First-principles data

HISS gives missing O atom with 2 F atoms added, near the boundary of amorphous ZrO2 on amorphous Al2O3 (0.1 angstroms inside the Al2O3 (amorphous) from interface 1) (remark: one site in one model; the defect moves or rebonds away from this site; includes a wider rearrangement of the stack; its depth differs with its charge; not checked against measurements) an energy released on binding 2 free F atoms at constant charge +1 of 7.71 eV.